crystal, case, theory, remark, net Bader charge of the oxygen atom in the ground state [e], Bader charge of O with the core hole (hole charge included) [e], spread of the O 1s initial-state shifts across like atoms (highest minus lowest) [eV]
surface-fluorinated (-111)-oriented monoclinic HfO2 (fluorine areal density 18.3 nm⁻²), "surface O atom (bonded to 3 Hf; 3.2 Å below the adsorbate-free surface's top heavy atom; one of 2 alike) beside intact adsorbed Sn(NMe2)4, adsorbed at a surface density of 0.76 × 10¹⁴ per cm²", r²SCAN on r²SCAN+rVV10 geometries, "the surface is metastable, as it has a lower form; a bond of the surface opens", -1.26, -0.76, 0.11